First-principles data

gaseous TeCl(OtBu)⁺ (doublet, cation of: (tert-butoxo)chlorotellurium) was studied in ωB97X-D3(BJ), where its charge on the Te atom from Hirshfeld population analysis (HPA) equals 0.81 e, its charge on the Cl atom from Hirshfeld population analysis (HPA) equals 0.04 e, its Hirshfeld partial charge of the tert-butoxo ligand equals 0.15 e, its spin population (Hirshfeld) of the tellurium atom equals 0.72, its spin population (Hirshfeld) of the chlorine atom equals 0.11 and its Hirshfeld spin on the OC(CH3)3 fragment equals 0.17.
Within ωB97X-D3(BJ), gaseous TeH(NiPr2)⁻ (doublet, in loosely held pieces, anion of: (diisopropylamido)hydridotellurium) is found to have a charge on the Te atom from Hirshfeld population analysis (HPA) of -0.74 e and a spin population (Hirshfeld) of the tellurium atom of 0.00.